Computed values

rhombohedral Cu₃LuS₃ (R-3) by r2SCAN -> ρ 6.46 g/cm^3, signed distance to the hull of all other phases (positive above) 8 meV atom⁻¹, cohesive energy (E_coh) 4.53 eV per atom [experiment: Cu3LuS3 (trigonal, P-3): density 6.4 g/cm³ (X-ray density)]
Na2AgBr3 (P4/nmm) by optB86b-vdW -> ρ 4.03 g/cm^3, signed distance to the hull of all other phases (positive above) 42 meV atom⁻¹
monoclinic CuF₆MnNa₂ (P2₁/c) by r2SCAN+U -> ρ 3.85 g/cm^3, signed distance to the hull of all other phases (positive above) 8 meV atom⁻¹
tetragonal TlInTe2 (I4/mcm) by r2SCAN+rVV10 -> ρ 7.27 g/cm^3, signed distance to the hull of all other phases (positive above) -86 meV atom⁻¹, cohesive energy (E_coh) 2.98 eV per atom
tetragonal Cs₄MnPbSe₄ (I-4) by PBE -> ρ 4.68 g/cm^3, signed distance to the hull of all other phases (positive above) 66 meV atom⁻¹, cohesive energy (E_coh) 2.88 eV per atom
orthorhombic CdCuPS₄ (Pna2₁) by r2SCAN -> ρ 3.84 g/cm^3, signed distance to the hull of all other phases (positive above) 7 meV atom⁻¹, cohesive energy (E_coh) 3.35 eV per atom
Mg3In2O6 (C2/m) by r2SCAN -> ρ 5.32 g/cm^3, signed distance to the hull of all other phases (positive above) 90 meV atom⁻¹, cohesive energy (E_coh) 4.82 eV per atom
I-Cu2WS4 (I-42m) by r2SCAN+rVV10 -> ρ 4.96 g/cm^3, signed distance to the hull of all other phases (positive above) 35 meV atom⁻¹, cohesive energy (E_coh) 4.66 eV per atom
triclinic AgF₇Mg₂ (P-1) by r2SCAN -> ρ 3.21 g/cm^3, signed distance to the hull of all other phases (positive above) 29 meV atom⁻¹, cohesive energy (E_coh) 3.98 eV per atom
cubic Cl₆LaRb₃ (Fm-3m) by r2SCAN -> ρ 2.52 g/cm^3, signed distance to the hull of all other phases (positive above) 117 meV atom⁻¹, cohesive energy (E_coh) 3.78 eV per atom
tetragonal CaNi₄Sn₂ (I4/mcm) by r2SCAN+rVV10 -> ρ 7.56 g/cm^3, signed distance to the hull of all other phases (positive above) -20 meV atom⁻¹, cohesive energy (E_coh) 4.44 eV per atom, density of states at the Fermi level 0.56 per eV per atom
cubic GeZr (Fm-3m) by PBE -> ρ 6.62 g/cm^3, signed distance to the hull of all other phases (positive above) 63 meV atom⁻¹, cohesive energy (E_coh) 5.72 eV per atom, density of states at the Fermi level 0.23 per eV per atom
orthorhombic CdMn₃S₄ (Pmn2₁) by r2SCAN -> ρ 3.75 g/cm^3, signed distance to the hull of all other phases (positive above) 10 meV atom⁻¹, cohesive energy (E_coh) 3.85 eV per atom
tetragonal CsLiO₄W (I-4) by PBE -> ρ 4.27 g/cm^3, signed distance to the hull of all other phases (positive above) -53 meV atom⁻¹, cohesive energy (E_coh) 5.61 eV per atom
cubic CuLi₂P (F-43m) by r2SCAN -> ρ 3.80 g/cm^3, signed distance to the hull of all other phases (positive above) 78 meV atom⁻¹, cohesive energy (E_coh) 3.17 eV per atom
tetragonal MgNa₂Si (P4/nmm) by r2SCAN -> ρ 1.97 g/cm^3, cohesive energy (E_coh) 2.19 eV per atom
orthorhombic Bi₂In₂Na₃Sb (Cmcm) by r2SCAN+rVV10 -> ρ 5.62 g/cm^3, signed distance to the hull of all other phases (positive above) 19 meV atom⁻¹, cohesive energy (E_coh) 2.41 eV per atom, density of states at the Fermi level 0.041 per eV per atom
Ag2RaGeS4 (I222) by PBEsol -> ρ 5.61 g/cm^3
SrAu4Ga4 (P4/nbm) by r2SCAN -> ρ 10.09 g/cm^3, signed distance to the hull of all other phases (positive above) 29 meV atom⁻¹, cohesive energy (E_coh) 3.41 eV per atom, density of states at the Fermi level 0.17 per eV per atom
hexagonal Br₆LiRb₂W (P-6m2) by r2SCAN -> ρ 4.50 g/cm^3, signed distance to the hull of all other phases (positive above) 45 meV atom⁻¹, cohesive energy (E_coh) 3.27 eV per atom
orthorhombic Ge₄La₃Li₄ (Immm) by r2SCAN+rVV10 -> ρ 5.21 g/cm^3, signed distance to the hull of all other phases (positive above) -8 meV atom⁻¹, cohesive energy (E_coh) 3.98 eV per atom, density of states at the Fermi level 0.28 per eV per atom
γ-HMnO₂ (P2₁/c) by r2SCAN -> ρ 4.32 g/cm^3, signed distance to the hull of all other phases (positive above) -19 meV atom⁻¹, cohesive energy (E_coh) 4.52 eV per atom [experiment: density 4.3 g/cm³ (manganite (γ))]
LiGeTaO5 (Cc) by r2SCAN -> ρ 6.85 g/cm^3, signed distance to the hull of all other phases (positive above) 85 meV atom⁻¹, cohesive energy (E_coh) 5.89 eV per atom
GdMg4Tl3 (P4/mmm) by r2SCAN -> ρ 7.29 g/cm^3, cohesive energy (E_coh) 2.24 eV per atom, density of states at the Fermi level 0.31 per eV per atom